DFT results

Li2BaAsP in Fmm2 by DFT-LDA -> energy of mixing from Li2BaAs2 and Li2BaP2 in the I4/mmm structure 8.466 meV/atom